When the reaction Ir(hfac)(CO)2* → Ir(CF3C(O)CC(CF3)O)(CO)2* + H* on Ir(111) precovered with 23.0 B per nm² (1.61 nm² cell, hfac: hexafluoroacetylacetonate) is calculated with rev-vdW-DF2 (remark: this method missed its lab check on clean surfaces' barriers; the layer has a lower arrangement that the search missed; the surface itself rearranges; the layer rearranges into a higher form than its reference, and a lower one may exist; the search may have missed a lower arrangement of the layer), the ETS relative to the gas-phase reactant is -1.77 eV and the ETS(covered) − ETS(clean), both relative to the gas phase is 0.02 eV.

We ran rev-vdW-DF2 on the elementary step SiH4* → SiH3* + H* on the Ru(0001) surface precovered by 3.1 Me-amd nm⁻² (1.59 nm² cell, Me-amd: N,N'-dimethylacetamidinate) (remark: this method missed its lab check on clean surfaces' barriers; any barrier to entering the layer is left out) and found that its ETS relative to the gas-phase reactant is -1.89 eV.

When CH3CH(CH3)OH* → CH3CH(CH2)OH* + H* on Mo(110) already carrying 10.7 × 10¹⁴ O adatoms/cm² (cell cross-section 1.12 nm^2) is calculated with rev-vdW-DF2 (remark: this method missed its lab check on clean surfaces' barriers; the layer has a lower arrangement that the search missed; the barrier may be too high, as the path starts above the reactants' lowest state; any barrier to entering the layer is left out), the ETS relative to the gas-phase reactant is 0.08 eV.

We ran RPBE//rev-vdW-DF2 on the reaction Rh(acac)(cod)* → Rh(CH3C(O)CHC(CH2)O)(cod)* + H* on Rh(111) precovered with 11.4 Al per nm² (1.57 nm² cell, acac: acetylacetonate, cod: 1,5-cyclooctadiene) (remark: the layer has a lower arrangement that the search missed; the surface itself rearranges; the search may have missed a lower arrangement of the layer) and found that its ETS relative to the gas-phase reactant is -0.35 eV.

We ran RPBE//rev-vdW-DF2 on the reaction SiHCl3* → SiHCl2* + Cl* on Ni/Si-terminated NiSi(111) precovered with 8.6 CO per nm² (1.16 nm² cell) (remark: the barrier may be too high, as the path starts above the reactants' lowest state; the surface itself rearranges; the layer rearranges into a higher form than its reference, and a lower one may exist; further bonds break past the saddle) and found that its ETS relative to the gas-phase reactant is 3.67 eV and its ETS(covered) − ETS(clean), both relative to the gas phase is 2.56 eV.

When Ni(CO)4* ⟶ Ni(CO)3* + CO* on Al/Ni-terminated NiAl(110) with a C2H5 areal density of 4.3 per nm² (cell cross-section 0.94 nm^2) is calculated with optB88-vdW//rev-vdW-DF2 (remark: the same calculation in rev-vdW-DF2 missed its lab check on clean surfaces' barriers; the layer rearranges into a higher form than its reference, and a lower one may exist; any barrier to entering the layer is left out), the ETS relative to the gas-phase reactant is -0.72 eV.